Computed values

Q: What does HSE give for neutral Al on the Fe site (AlFe) (next to 1 Al, 9 Fe and 4 Ga) in intermetallic Fe$_6$Ga$_2$Al in C2/m (supercell of 27 atoms)?
A: The electronic DOS in a window of about ±0.4 eV centered on the Fermi energy is 0.250 states/eV per atom, the electron spin polarization in an energy window around E$_F$ is -16.97 %, the net magnetic moment of the simulation cell (spin only) is 44.84 μ_B and the maximum local spin moment is 2.949 μ_B.